DFT results

compound; case; method; remark; result
Ag at the (10-11)[1-210] symmetric tilt grain boundary in hcp Ru; one solute atom per 0.66 nm²; RPBE; the same calculation in r2SCAN missed its lab check; segregation energy from a substitutional site in bulk Ru (negative if bound) (most stable site) -0.31 eV
Cu at the coincidence interface of Ru(0001) with β-Si₃N₄(0001); solute substitution for Ru at a distance of 1.2 Å from the interface plane, one solute per 1.58 nm², 25:3 surface-cell coincidence, 30° rotation, strain on Si₃N₄ 2.6% and 2.6%; r2SCAN; "not checked against measurements; an idealized interface, with no sites tried inside the Si3N4"; segregation energy from a substitutional site in bulk Ru (negative if bound) -0.77 eV
Zn at the coincidence-site interface formed by Ru(0001) and 3C-SiC(111) with Si termination; substituting on the most compressed Ru site, one solute atom per 0.76 nm², matched at 4:3 surface cells, rotated by 30°, SiC strained by 1.4% and 1.4%; r2SCAN; "not checked against measurements; an idealized interface, with no sites tried inside the SiC"; segregation energy from a substitutional site in bulk Ru (negative if bound) 0.01 eV